Crystal & Space group & Functional & Na a-axis RMS displacement at 298 K [angstrom] & rms displacement u$_{rms}$ of Na along [010] at T = 298 K [angstrom] & rms displacement of Na along c at 298 K [angstrom] & Ba a-axis RMS displacement at 298 K [angstrom] & rms displacement u$_{rms}$ of Ba along [010] at T = 298 K [angstrom] & rms displacement of Ba along c at 298 K [angstrom] \\
\hline
AlBaNaS$_3$ & Pnma & r2SCAN & 0.173 & 0.156 & 0.194 & 0.113 & 0.099 & 0.119 \\